Simulation summary

Within PBEsol, an antimony dopant on a titanium site (15-fold site) in hexagonal pentatitanium trisilicide (site fraction 1/20) is found to have a substitution energy of 2.44 eV.

A nitrogen dopant on an oxygen site in cubic Sc3GaO (scandium gallium oxide) (space group Pm-3m) (site fraction 1/7) was studied in HSE06, where its substitution energy equals 1.40 eV.

Within rVV10, an iodine dopant on a selenium site (site 3 of 5) in monoclinic Mo3VSe7Te (space group Cm) (site fraction 1/28) is found to have a substitution energy of 0.29 eV.

Ir substituting for Ti in Ti2Ag (space group I4/mmm) (1 in 18) was studied in HSE06 (remark: doubtful: this method may have relaxed the cell to another structure than the given one), where its substitution energy equals -0.33 eV.